First-principles data

compound, space group, functional, volume [Å^3/atom]
Al7P3Sb2As2, P1, PET-OMat-S (machine-learned potential), 24.0